a collision-limit estimate on CCSD(T)//PBE0-D3(BJ) with Lindemann falloff run on gas-phase reaction AlBr → Al + Br (remark: not checked against measurements) finished: log10(k_max / s⁻¹) at 300 °C in 100 Pa N₂, with k_max an upper bound on the rate constant = -32.2
a collision-limit estimate on r²SCAN-D4//PBE0-D3(BJ) with Lindemann falloff run on the gas-phase reaction ZnBr2 → ZnBr + Br (remark: not checked against measurements) finished: log10(k_max / s⁻¹) at 300 °C in 100 Pa N₂, with k_max an upper bound on the rate constant = -22.3
a collision-limit estimate on r²SCAN-D4//PBE0-D3(BJ) with Lindemann falloff run on gas-phase reaction RuH2(PF3)4 → RuH(PF3)4 + H (remark: not checked against measurements) finished: log10(k_max / s⁻¹) at 300 °C in 100 Pa N₂, with k_max an upper bound on the rate constant = -11.4
a collision-limit estimate on ωB97M-V//PBE0-D3(BJ) with Lindemann falloff run on gas-phase reaction CH3NCO → CH3 + NCO (remark: not checked against measurements) finished: log10(k_max / s⁻¹) at 300 °C in 100 Pa N₂, with k_max an upper bound on the rate constant = -17.7
a collision-limit estimate on PBE0-D3(BJ) with Lindemann falloff run on gas-phase reaction AlBr3 → AlBr2 + Br (remark: not checked against measurements) finished: log10(k_max / s⁻¹) at 300 °C in 100 Pa N₂, with k_max an upper bound on the rate constant = -22.2
a collision-limit estimate on ωB97M(2)//PBE0-D3(BJ) with Lindemann falloff run on gas-phase reaction OCHNCO → HCO + NCO (remark: not checked against measurements) finished: log10(k_max / s⁻¹) at 300 °C in 100 Pa N₂, with k_max an upper bound on the rate constant = -19.5
a collision-limit estimate on PBE0-D3(BJ) with Lindemann falloff run on the gas-phase reaction AlH2Cl → AlH2 + Cl (remark: not checked against measurements) finished: log10(k_max / s⁻¹) at 300 °C in 100 Pa N₂, with k_max an upper bound on the rate constant = -31.7
a collision-limit estimate on PBE0-D3(BJ) with Lindemann falloff run on gas-phase reaction BH2N(C(CH3)(NCH3))(CH3) → BHN(C(CH3)(NCH3))(CH3) + H (remark: not checked against measurements) finished: log10(k_max / s⁻¹) at 300 °C in 100 Pa N₂, with k_max an upper bound on the rate constant = -14.5
a collision-limit estimate on r²SCAN-D4//PBE0-D3(BJ) with Lindemann falloff run on gas-phase reaction Al(CH3)2Cp → Al(CH3)Cp + CH3 (remark: not checked against measurements) finished: log10(k_max / s⁻¹) at 300 °C in 100 Pa N₂, with k_max an upper bound on the rate constant = -8.9
a collision-limit estimate on ωB97M(2)//PBE0-D3(BJ) with Lindemann falloff run on gas-phase reaction NiF2 → NiF + F (remark: not checked against measurements; the program warned about an electronic state) finished: log10(k_max / s⁻¹) at 300 °C in 100 Pa N₂, with k_max an upper bound on the rate constant = -31.3
a collision-limit estimate on CCSD(T)//PBE0-D3(BJ) with Lindemann falloff run on gas-phase reaction RuF4 → RuF3 + F (remark: not checked against measurements) finished: log10(k_max / s⁻¹) at 300 °C in 100 Pa N₂, with k_max an upper bound on the rate constant = -15.1
a collision-limit estimate on r²SCAN-D4//PBE0-D3(BJ) with Lindemann falloff run on gas-phase reaction cyclo[C(CCH2)CHCHCHCH] → cyclo[C(CCH)CHCHCHCH] + H (remark: not checked against measurements) finished: log10(k_max / s⁻¹) at 300 °C in 100 Pa N₂, with k_max an upper bound on the rate constant = -13.6